{"formula": "Ba3SrNb2O9", "sg": "P-3m1, No. 164", "case": "magnesium-on-niobium substitution, 1 out of 4", "xc": "PBE0", "total spin magnetic moment of the cell [Bohr magnetons]": 3, "maximum site-projected spin moment [Bohr magnetons]": 0.851}
{"formula": "GaAlBP3", "sg": "P3m1, No. 156", "case": "neutral aluminum-on-boron antisite, 54-atom cell, μ_i = μ_i(pure element)", "xc": "PET-OMat-S (machine-learned potential)", "formation energy [eV]": -1.92}
{"formula": "LaAlSi2", "sg": "P-3m1, No. 164", "xc": "BEEF-vdW", "average DOS within approximately ±0.2 eV of the Fermi level [states/eV per atom]": 0.324}
{"formula": "Sr5Au2Sn5", "sg": "C2/m", "case": "neutral Sr-on-Sn antisite (8-fold site), 36-atom cell, from the pure elements", "xc": "HSE06 hybrid DFT", "remark": "doubtful: it includes the strain energy of another functional's geometry", "formation energy [eV]": 1.07}
{"formula": "SbPS4", "sg": "C2221", "xc": "r2SCAN meta-GGA", "harmonic mean of the directional hole effective masses [mₑ]": 0.936}
{"formula": "La4YAu5", "sg": "P4/mmm, No. 123", "xc": "DFT (PBEsol)", "atomic volume [Å^3/atom]": 25.0}
{"formula": "Sr3Au4Al2", "sg": "C2/m, No. 12", "case": "platinum-on-gold substitution (3-fold site), 1 out of 12", "xc": "OFR2", "remark": "doubtful: it includes the strain energy of another functional's geometry", "substitution energy E_sub [eV]": -0.59}
{"formula": "Ca2PdIn", "sg": "P4/mmm", "case": "Cd substituting for In, 1 in 8", "xc": "HSE06 hybrid DFT", "average DOS within approximately ±0.4 eV of the Fermi level [states/eV per atom]": 0.419}
{"formula": "PuCl3", "case": "tellurium-on-chlorine substitution (2-fold site) in a sheet, 1 out of 24", "xc": "DFT (PBEsol)", "unit-cell edge length a [angstrom]": 3.854, "b lattice parameter [angstrom]": 8.446, "thickness between the outermost atoms [angstrom]": 4.483, "mean distance between the dopant and its 2 nearest neighbours [angstrom]": 2.955, "relative variation of the area per atom [%]": 0.232}
{"formula": "MgLa2Sn8", "sg": "P4/mmm, No. 123", "case": "neutral interstitial hydrogen atom, supercell size: 33 atoms", "xc": "r2SCAN meta-GGA", "remark": "doubtful: the cells may differ in a second way, such as a distortion that only some of them made, so their differences needn't come from the stated change", "greatest distance moved by any host atom [angstrom]": 0.521}
{"formula": "BaSr4O5", "sg": "C2/m, No. 12", "case": "(010) surface, film thickness 7.3 Å", "xc": "rigid-ion Morse (force field)", "surface formation energy [J/m²]": 1.05}
{"formula": "Ta2AlC MAX phase", "sg": "P63/mmc", "case": "Li substituting for Ta, 1 in 16", "xc": "MS0", "average DOS within approximately ±0.4 eV of the Fermi level [states/eV per atom]": 0.290}
{"formula": "RaWF6", "sg": "R-3m, No. 166", "case": "(11-20) surface, film thickness 7.6 Å", "xc": "DFT (PBEsol)", "surface formation energy [J/m²]": 0.19}
{"formula": "1T-TiTe2", "case": "aluminum-on-titanium substitution, 1 out of 9", "xc": "HISS", "average DOS within approximately ±0.4 eV of the Fermi level [states/eV per atom]": 0.155}
{"formula": "Hg2Zn2SeTe3", "sg": "P3m1, No. 156", "case": "(11-20) surface, film thickness 4.4 Å", "xc": "r2SCAN meta-GGA", "surface formation energy [J/m²]": 0.16}
{"formula": "Ba2SeTe", "sg": "Pmmn, No. 59", "case": "(010) surface, film thickness 10.2 Å", "xc": "r2SCAN meta-GGA", "ionization potential [eV]": 4.33}